Calculated properties

| formula | space group | theory | remark | energy of formation [eV/atom] |
|---|---|---|---|---|
| Hf2ZrSnO8 | R3m | r2SCAN | doubtful: it includes the strain energy of another functional's geometry | -3.17 |
| Hg2Zn5STe6 | R3m | SevenNet-0+D3(BJ) (machine-learned potential) | - | -0.33 |
| Mg2CdZnS4 | Cm | PBE | - | -1.07 |
| TiPtNi | Imm2 | PET-OMat-S (machine-learned potential) | - | -0.69 |
| Cs2HgTe | Fm-3m | PET-OMAD-S+D3(BJ) (machine-learned potential) | - | -0.77 |
| Cs2Co2ZnO4 | C2/c | PBE+U | - | -1.42 |
| PbIn4Te7 | P-3m1 | PBE+D3(BJ) | - | -0.26 |
| PbSi2CGe2 | Imm2 | SevenNet-l3i5 (machine-learned potential) | - | 0.30 |